Calculated properties

ionizing collision of an electron with a free SnH₃Cl molecule producing SnH₃ + Cl⁺ + 2e
functional: CCSD(T)//ωB97X-D3(BJ)
remark: not checked against measurements
thermochemical threshold energy at 0 K: 16.84 eV